Computed values

beta-gallium oxide in C2/m, complex of lithium in an interstitial position and a nitrogen-for-oxygen substitution, charge +1, spin 1/2, on the O site with 3 Ga at a mean 1.87 Å, about C1 symmetry, nucleus: Ga with 3 O at 1.84 to 1.87 Å and 1 N at 1.89 Å, 1.89 Å from the atom with the most spin by r2SCAN on HSE06 geometries (remark: the isotropic part lacks core polarization; in a test radical the isotropic part was over 25% off the all-electron value) => gallium-69 contact hyperfine constant -132 MHz, ⁶⁹Ga anisotropic hyperfine parameter b (A∥ = a + 2b) 3.16 MHz
rutile GeO2 in P42/mnm, Cd on Ge's site, charge 0, spin 1, about D2h symmetry, nucleus: O with 3 Ge at 1.88 to 1.89 Å, 4.36 Å from the atom with the most spin, mean of 2 alike by HSE06 => ¹⁷O hyperfine coupling (Axx + Ayy + Azz)/3 -4.00 MHz, A_dip(¹⁷O) (A∥ = A_iso + 2A_dip) -3.67 MHz, ¹⁷O quadrupole coupling constant 8.15 MHz, asymmetry parameter of the electric-field-gradient (EFG) tensor 0.15, atomic spin population (Voronoi partitioning) 0.039 electrons, s-projected spin magnetization within the atom's PAW sphere 0.001 electrons
amorphous ternary oxide containing indium and gallium in a mole ratio of 1 to 5, Ga atom (bonded to 5 O; to 4 O without the defect; 3.64 Å from the defect) at an O vacancy (charge +2; the missing O was bonded to 3 Ga; nearest metals Ga at 1.8 Å, Ga at 1.9 Å, Ga at 3.3 Å, Ga at 3.5 Å and Ga at 3.6 Å) by r2SCAN (remark: not checked against measurements; a learned potential made the glass; includes a lasting rearrangement of the glass; without the cell's charged background, about 0.2 eV higher per unit of positive charge; with the core hole its sign may differ) => initial-state Ga 1s core-level shift (CLS) from the mean Ga binding energy in the defect-free film -0.02 eV, change in the atom's initial-state Ga 1s binding energy on introducing the defect -0.01 eV
bare Rh(111), ordered monolayer of the alkyne C14H26 (R-C≡CH → RCC* + ½ H2, R = dodecyl), 4.02 molecules per nm², 1 per cell by optB88-vdW on rev-vdW-DF2 geometries (remark: this kind of calculation missed its lab check; such changes were mostly too negative; noisy by about 0.05 eV) => WF shift vs. uncoated substrate -1.46 eV